Simulation summary

| Compound | Symmetry | Case | Method | Volume per atom [Å3/atom] |
|---|---|---|---|---|
| Cd$_4$STe$_2$Se | Pmm2, No. 25 | - | DFT-LDA | 28.8 |
| Ge$_5$Si$_3$ | Pmm2, No. 25 | ε_[100] = +1.5%, uniaxial | DFT (PBEsol) | 22.0 |